formula, symmetry, system, measured, method, calculated band gap [eV]
chalcostibite CuSbS2, No. 62, uniaxially strained by -1.6% along [010], unstrained CuSbS2 (Pnma): band gap = 1.5 eV (approximate), PBEsol+D3(BJ), 0.9
Zn4SnSSe4, No. 160, -, -, HSE06, 0.0